AlN(0001) with 3/4 ML of F (1 ML = one per top-layer Al atom), surface F atom (bonded to Al; 0.1 Å below the adsorbate-free surface's top heavy atom; one of 3 alike) beside reacted HBr (split into Br (on Al) and H (on F)), coverage 1.00 × 10¹⁴ cm⁻²; r2SCAN+rVV10 (remark: the slab has an unscreened polarization field; other products may be lower); d_F-Al: 1.66 Å